lone Ca atom on a substrate-free pristine InSe single layer
functional: rev-vdW-DF2 on r2SCAN+rVV10 geometries
remark: not checked against measurements; may not be converged
barrier to cross the sheet from its most stable binding site: 2.05 eV

[Fe(C3H2O4)(OH)(H2O)3] in aqueous solution, octahedral, sextet, ligand bound by 2 carboxyl O; ligand, in any protonation state: malonate
functional: B3LYP-D4/C-PCM with no outer waters
highest harmonic frequency: 3825 cm-1